DFT results

We ran PET-OMAD-S (machine-learned potential) on MgCd₂BeSSe₃ (Pm, #6) and found that its VRH shear modulus G is 18.82 GPa, its Hill-averaged Young's modulus is 50.57 GPa, its Poisson's ratio ν_H in the Hill approximation is 0.344, its polycrystalline longitudinal sound velocity is 4.135 km s⁻¹, its polycrystalline transverse sound velocity is 2.017 km s⁻¹ and its Debye temperature Θ_D from the average sound velocity is 235.0 K.

We ran PBEsol+U on GdYIr₃Ga (R3m, #160) and found that its net spin moment is 1.19 Bohr magnetons per atom.